Calculated properties

We ran PBEsol on HSE06 bands + spin-orbit coupling on AgAlSe2 (P3m1) (-1.5% biaxial strain in the (0001) plane) and found that its electron mobility at 300 K (mean over directions) is 371.6 cm²/(V s), its electron mobility at 300 K (in the strained plane, on average) is 309.9 cm²/(V s), its electron mobility at 300 K (normal to the strained plane) is 495.1 cm²/(V s), its hole mobility at 300 K (mean over directions) is 15.56 cm²/(V s), its hole mobility at 300 K (in the strained plane, on average) is 18.77 cm²/(V s) and its hole mobility at 300 K (normal to the strained plane) is 9.144 cm²/(V s). We ran HSE on Co2PdPt5 (I4/mmm) and found that its net magnetic moment is 0.88 μB per atom.